ωB97M-V//r²SCAN+rVV10 run on amorphous Al2O3 with 7.2 OH/nm², reaction Ru(chd)(CO)3 → Ru(chd)(CO)2* + CO (Ru(chd)(CO)3 = tricarbonyl(1,3-cyclohexadiene)ruthenium), 1.11 nm² cell (remark: not checked against measurements; one patch of a glass that a learned potential made; other bonds change too; the slab has a lower form) finished: ΔE_rxn (separated reactants → adsorbed products) = -0.23 eV, reaction energy to the fully separated products, referenced to the separated reactants = 0.04 eV, gaseous product desorption energy = 0.27 eV
rev-vdW-DF2//r²SCAN+rVV10 run on amorphous TiO2 with 4.1 OH per nm², reaction O-[C4H12NSi]* + Ru(EtCp)2 → O-Ru(EtCp)* + [C4H12NSi]EtCp* (Ru(EtCp)2 = bis(ethylcyclopentadienyl)ruthenium) at a full inhibitor layer of bis(dimethylamino)dimethylsilane (bound by SiMe2(NMe2)2 + H* → SiC4H12N* + C2H7N; 2.0 per nm²), less one molecule per cell,, 1.46 nm² cell (remark: not checked against measurements; one patch of a glass that a learned potential made) finished: ΔE_rxn (separated reactants → adsorbed products) = 1.97 eV
r²SCAN+rVV10//rev-vdW-DF2 run on the reaction C2H2* → CHC* + H* on Ru(10-11) (remark: not checked against measurements) finished: energy change of the surface reaction, each species adsorbed on its own = -0.35 eV
r²SCAN+rVV10 run on clean Rh(111) surface, reaction aniline → C6H6N* + H* (by C-H scission), 0.99 nm² cell (remark: not checked against measurements; r2SCAN+rVV10's magnetism here may be an artefact) finished: ΔE_rxn (separated reactants → adsorbed products) = -2.56 eV
r²SCAN+rVV10//rev-vdW-DF2 run on surface reaction Al(N(CH3)2)2(acac)(ads) → Al(N(CH3)2)2(ads) + acac(ads) on Al/Ir-terminated IrAl(110), acac: acetylacetonate (remark: this method puts whole depositions too far uphill) finished: energy change of the surface reaction, each species adsorbed on its own = 0.36 eV
rev-vdW-DF2//r²SCAN+rVV10 run on clean Mo(110) surface, reaction MoCl5 → MoCl4* + Cl* at a full inhibitor layer of acetylacetone (enol) (bound by Hacac → C5H7O2* + ½ H2; 3.3 per nm²), 1.54 nm² cell (remark: not checked against measurements; a product has no bond to the surface, and might desorb) finished: ΔE_rxn (separated reactants → adsorbed products) = -0.88 eV
r²SCAN+rVV10 run on amorphous CaMgSi2O6, reaction Si-O + H2O → Si-OH + H-O of one molecule with one Si-O bond, lowest found in a search over such bonds (remark: this method missed its lab check on reaction energies; a learned potential made the glass; the search is unsure in glasses with a metal) finished: product-state energy with the free molecule plus empty glass as the zero of energy (negative = more stable) = -1.07 eV
rev-vdW-DF2//r²SCAN+rVV10 run on amorphous Si2N2O slab bearing NH2 (1.7 nm⁻²), OH (3.4 nm⁻²) and NH (3.4 nm⁻²), reaction O-H* + GeCl4 → O-GeCl3* + HCl, 1.18 nm² cell (remark: not checked against measurements; its edge-sharing tetrahedra may be unusually reactive; one patch of a glass that a learned potential made; the adsorbed by-product has given its proton to another atom; the slab has a lower form) finished: ΔE_rxn (separated reactants → adsorbed products) = -0.42 eV, gaseous product desorption energy = 0.40 eV
r²SCAN+rVV10 run on amorphous SiO2 with 4.1 OH/nm², reaction O-H* + SiH3(NSi2H6) → O-SiH2(NSi2H6)* + H2, 1.45 nm² cell (remark: not checked against measurements; one patch of a glass that a learned potential made; the slab has a lower form) finished: ΔE_rxn (separated reactants → adsorbed products) = -1.41 eV, reaction energy to the fully separated products, referenced to the separated reactants = -1.36 eV, gaseous product desorption energy = 0.05 eV
rev-vdW-DF2 run on decomposition of surface-bound SiH3N(CH3)2 to surface-bound N(CH3)2 and SiH3 on silicon-terminated Mo5Si3(110) (remark: not checked against measurements) finished: energy change of the surface reaction, each species adsorbed on its own = -0.88 eV
r²SCAN+rVV10 run on bare W(110), reaction [CHO2]* + HfCl4 → Cl* + [CHO2]HfCl3* at a full inhibitor layer of HCOOH (bound by HCOOH → CHO2* + ½ H2; 7.4 per nm²), 1.48 nm² cell (remark: not checked against measurements) finished: ΔE_rxn (separated reactants → adsorbed products) = 0.25 eV
rev-vdW-DF2 run on SiCl* → Cl* + Si* step on silicon-terminated CoSi2(111) (remark: not checked against measurements) finished: energy change of the surface reaction, each species adsorbed on its own = 0.26 eV